| Formula | Case | Functional | Remark | Result |
|---|---|---|---|---|
| cubic In2O3 (Ia-3) doped with 1.9×10²¹ cm⁻³ F (4.17% of the O sites) | periodic array of neutral dopants, at the undoped r2SCAN lattice, no spin-orbit coupling | HSE06 on r2SCAN geometries | this method missed its lab check | calculated electron-induced band gap change in the pristine host (jellium model, equal carrier density) -0.203 eV; increase in the optical gap ΔEg,opt (undoped host, equal electron density in jellium) 1.597 eV; electron optical effective mass (undoped host, same electron concentration, jellium background) 0.428 mₑ; Drude plasma frequency of the pristine host with the same electron concentration and a uniform compensating background 2.48 eV |
| InAs (space group F-43m) doped with 6.6×10²⁰ cm⁻³ S occupying 3.7% of the As sublattice | periodic array of neutral dopants, at the undoped r2SCAN+rVV10 lattice, no spin-orbit coupling | HSE06 on r2SCAN geometries | this method missed its lab check | calculated electron-induced band gap change in the pristine host (jellium model, equal carrier density) -0.038 eV |
| Hf-substituted β-Ga2O3 (C2/m, Hf on Ga sites, Hf/(Hf+Ga) = 8.33 at.%, 3.2×10²¹ cm⁻³) | periodic array of neutral dopants, site beside 6 O, at the undoped r2SCAN lattice, no spin-orbit coupling | DFT (r2SCAN) | the same calculation in HSE06 missed its lab check | calculated electron-induced band gap change in the pristine host (jellium model, equal carrier density) -0.043 eV; increase in the optical gap ΔEg,opt (undoped host, equal electron density in jellium) 1.880 eV; electron optical effective mass (undoped host, same electron concentration, jellium background) 0.591 mₑ; Drude plasma frequency of the pristine host with the same electron concentration and a uniform compensating background 2.72 eV |
| ZnO (space group P63mc) doped with 1.2×10²¹ cm⁻³ La (2.78% of the Zn sublattice) | periodic array of neutral dopants, at the undoped r2SCAN lattice, no spin-orbit coupling | TASK on r2SCAN geometries | the same calculation in HSE06 missed its lab check | calculated electron-induced band gap change in the pristine host (jellium model, equal carrier density) -0.068 eV; increase in the optical gap ΔEg,opt (undoped host, equal electron density in jellium) 1.225 eV; electron optical effective mass (undoped host, same electron concentration, jellium background) 0.458 mₑ; Drude plasma frequency of the pristine host with the same electron concentration and a uniform compensating background 1.88 eV |
| Si3Ge (P-4m2) with a substitutional Sb concentration of 2.5×10²⁰/cm³ (0.694% of Si lattice sites) | ordered alloy, periodic array of neutral dopants, site beside 2 Si and 2 Ge, at the undoped r2SCAN lattice, site symmetry mm2, no spin-orbit coupling | DFT (r2SCAN) | the same calculation in HSE06 missed its lab check; another form is close in energy, and other methods may prefer it | calculated electron-induced band gap change in the pristine host (jellium model, equal carrier density) 0.000 eV |
| zinc-blende SiC (3C, F-43m) with 6.25% Bi substitution on the C sublattice (3.0×10²¹ dopants/cm³) | periodic array of neutral dopants, at the undoped r2SCAN lattice, no spin-orbit coupling | DFT (r2SCAN) | the same calculation in HSE06 missed its lab check | calculated electron-induced band gap change in the pristine host (jellium model, equal carrier density) -0.027 eV; electron optical effective mass (undoped host, same electron concentration, jellium background) 0.411 mₑ; Drude plasma frequency of the pristine host with the same electron concentration and a uniform compensating background 3.18 eV |
| SiGe (F-43m) with Sb on 3.12% of the Si sites (7.3×10²⁰ cm⁻³) | ordered alloy, periodic array of neutral dopants, at the undoped r2SCAN lattice, no spin-orbit coupling | TASK on r2SCAN geometries | the same calculation in HSE06 missed its lab check | calculated electron-induced band gap change in the pristine host (jellium model, equal carrier density) -0.025 eV; electron optical effective mass (undoped host, same electron concentration, jellium background) 0.352 mₑ; Drude plasma frequency of the pristine host with the same electron concentration and a uniform compensating background 1.69 eV |
| heavily bismuth-doped germanium (Fd-3m, 3.12% of sites substituted, 1.4×10²¹ cm⁻³) | periodic array of neutral dopants, at the undoped r2SCAN lattice, no spin-orbit coupling, conduction band edge taken at L | HSE06 on r2SCAN geometries | this method missed its lab check; the band edge that is followed isn't the host's outermost in this method | calculated electron-induced band gap change in the pristine host (jellium model, equal carrier density) -0.025 eV |